[rev-vdW-DF2] Cu(hfac)(cod) adsorbed on Al-terminated θ-CuAl2(001) precovered with 3.8 CH3 per nm², 1.83 nm² cell, cod: 1,5-cyclooctadiene, hfac: hexafluoroacetylacetonate (remark: the surface itself rearranges; a bond is so stretched that an adsorbate may be little more than its pieces; an adsorbed state may be short-lived; it may split as it lands; the search may have missed a lower arrangement of the layer): largest C-F bond length inside the adsorbate = 1.38 angstrom